compound	symmetry	case	theory	summed spin population Σρ(Mg) [electrons]	summed spin population Σρ(N) [electrons]	summed spin population Σρ(Na) [electrons]	summed spin population Σρ(O) [electrons]
MgO	Fm-3m	N on O's site next to Na on Mg's site, charge 0, spin 1, about C2v symmetry	r2SCAN on HSE06 geometries	0.04	1.50	0.02	0.44